At the HSE level, RuSn$_2$Te$_2$ [P2$_1$] shows a calculated least direct gap of 1.02 eV and a calculated band gap with spin-orbit coupling of 0.75 eV.